First-principles data

Formula  System  Method  Remark  Result
C2H2 on F-terminated monoclinic HfO2(-111), 18.3 F per nm²  associative (non-dissociative) adsorption at 0.76 nm⁻²  r2SCAN+rVV10  the surface is metastable, as it has a lower form  vacuum-level change caused by the adsorbate -0.17 eV
atomic H adsorbed on Si(111), with one CH3 on each top Si atom  adsorbate density 0.87 nm^-2  r2SCAN+rVV10  the gap nearly closes, so it's sensitive to the cell and method; at best metastable, as a reacted form is lower in r2SCAN+rVV10; a bond of the surface opens  vacuum-level change caused by the adsorbate -0.09 eV; modulus of the adsorbate's Hirshfeld-projected spin magnetic moment 0.03 μ_B